DFT results

Compound, Symmetry, Case, Method, Remark, Substitutional energy [eV]
Co2 La5 Sn1, Fmmm, "Ru_{Co} center, 1/8 substitution", PET-OMat-S (machine-learned potential), -, -0.51
Mg3SnSe4, I-42m, "Cu substituting for Sn, 1 in 5", PET-MAD-S 1.6+D3(BJ) (machine-learned potential), -, -0.56
Ba1 S2 Tl2, R-3m, "Cd_{Tl} center, 1/14 substitution", BEEF-vdW, doubtful: it includes the strain energy of another functional's geometry, 0.87
Ru3CoRh2Al6, Cmmm, "Pt substituting for Co, 1 in 4", AM05, doubtful: it includes the strain energy of another functional's geometry, -1.27
In7Sn5, Pmm2, "Cd substituting for Sn (next to 6 In and 6 Sn), 1 in 15", PET-OMat-S (machine-learned potential), -, 0.01
Cu6 Pd1 Pt5, P2/m, "Ag_{Pt} center (next to 8 Cu and 4 Pt), 1/10 substitution", PBEsol, -, 0.26
Hf3Ti5Si8, Pm, "Sb substituting for Si (site 4 of 8), 1 in 16", PBEsol, -, 1.99
As3 Ga2 In2 P1, Pm, "N_{As} center (site 6 of 6), 1/12 substitution", PET-OMAD-S+D3(BJ) (machine-learned potential), -, 0.92
α-OsP₄, -, "Co_{Os} center, 1/6 substitution", r2SCAN, -, 0.83
Fe1 Mo1 Rh14, P4/mmm, "Ni_{Rh} center (site 2 of 5), 1/28 substitution", PET-OMat-S (machine-learned potential), -, -0.14
K1 Rh1 Te2, P-3m1, "Ir_{Rh} center, 1/9 substitution", optB88-vdW, doubtful: it includes the strain energy of another functional's geometry, 0.63
Cd2 S2 Se3 Zn3, Imm2, "In_{Zn} center (next to 2 S and 2 Se), 1/9 substitution", PBEsol, -, 1.39
ilmenite LiNbO₃, -, "Fe_{Li} center, 1/8 substitution", r2SCAN+rVV10, "doubtful: the run may have ended in a false, metastable or unconverged electronic or spin state", 3.44
Pt3 Se5 Te3 Zr1, P3m1, "I_{Se} center (site 5 of 5), 1/15 substitution", rVV10, -, 0.07
Ca1 O3 Ti1, Imma, "S_{O} center (4-fold site), 1/24 substitution", SevenNet-0 (machine-learned potential), -, 3.82
Ge9 Si5, Imm2, "Al_{Ge} center (site 1 of 9), 1/18 substitution", r2SCAN, doubtful: it includes the strain energy of another functional's geometry, 0.59
Ti1 V2, Fd-3m, "Nb_{Ti} center, 1/8 substitution", r2SCAN, -, -0.58
Cd1 Ge2 O5, P-1, "Cu_{Cd} center, 1/4 substitution", r2SCAN, -, 1.92
Fe2TiO5, C2/c, "Ni substituting for Fe, 1 in 8", HSE06, -, 2.46
RhNbSe2Te2, Pm, "S substituting for Se (next to 2 Nb and 1 Rh), 1 in 8", rev-vdW-DF2, -, -0.43
S2 Ta1 Te2 Zr1, P3m1, "vanadium substitutional on Ta, 1/4 substitution", BEEF-vdW, doubtful: it includes the strain energy of another functional's geometry, -0.29
chalcopyrite AgInS2, I-42d, "W substituting for In, 1 in 8", r2SCAN, -, 2.70
Ir3 Ru1, C2/m, "Ni_{Ir} center (site 3 of 3), 1/24 substitution", LDA, doubtful: it includes the strain energy of another functional's geometry, 0.33
ordered LaAs₀.₈Sb₀.₂, Immm, "Ge_{As} center (site 1 of 2), 1/12 substitution", HSE06, doubtful: it includes the strain energy of another functional's geometry, 2.53